DFT results

Compound  Case  Method  Result
[Zr(HPO₄)(OH)(H₂O)₄]⁺ in aqueous solution  pentagonal bipyramidal, singlet, ligand bound by 2 phosphoryl O, protonated at phosphoryl O; ligand, in any protonation state: phosphate  ωB97M-V/SMD//B3LYP-D4 with no outer waters  intrinsic atomic orbital charge on Zr 1.74 e; intrinsic atomic orbital charge on the HPO4 ligand -1.26 e; intrinsic atomic orbital charge on the hydroxide ligand -0.32 e; mean intrinsic atomic orbital charge per water ligand 0.21 e; intrinsic atomic orbital charge on the most positive H 0.448 e
aqueous [Zr(C6H5O7)(OH)2(H2O)2]⁻  capped octahedral, singlet, ligand bound by 1 alcohol O and 2 carboxyl O, protonated at carboxyl O; ligand, in any protonation state: citrate  ωB97M-V/SMD//B3LYP-D4 with no outer waters  intrinsic atomic orbital charge on Zr 1.72 e; intrinsic atomic orbital charge on the citrate ligand -2.06 e; mean intrinsic atomic orbital charge per hydroxide ligand -0.50 e; mean intrinsic atomic orbital charge per water ligand 0.17 e; intrinsic atomic orbital charge on the most positive H 0.437 e